Compound & Symmetry & Theory & Result \\
\hline
PbNa$_2$P$_2$O$_7$ & P$\bar{1}$, No. 2 & r²SCAN shifted to the HSE06 gap & static refractive index n(0) 1.72; ε$_∞$ 2.95; n at 589 nm 1.74; Δn (long-wavelength limit) 0.016; birefringence at 589 nm 0.019; Abbe number 43 \\
SnHf$_4$AsN$_2$ & P$\bar{6}$m2, No. 187 & DFT (r2SCAN) & unscreened free-carrier plasma energy ħω_p 4.67 eV; lowest bare plasma energy over all polarisations 2.90 eV; lowest plasmon excitation energy 16.96 eV; total solar absorptance of an opaque surface 41 %; visible light transmission (VLT) through a 10 nm film 22 %; energy width ΔE of the hyperbolic window 0.00 eV \\